Computed values

Al$_{2}$GaRh$_{5}$ in Pbam, #55 was studied in r2SCAN meta-GGA, where its mean Bader effective charge Q$_{B}$ of Rh equals -0.94 e, its mean Bader effective charge Q$_{B}$ of Ga equals 0.63 e and its mean Bader effective charge Q$_{B}$ of Al equals 2.04 e.